DFT results

We ran r²SCAN on Ti at the Σ9 (114)[1-10] symmetric tilt grain boundary in bcc Mo (substituting for Mo, 1.19 solute atoms per nm²) and found that its shortest Ti-Mo contact is 2.70 Å, its Q_Bader of solute Ti is 1.31 e and its normal expansion relative to the clean grain boundary is 0.01 Å.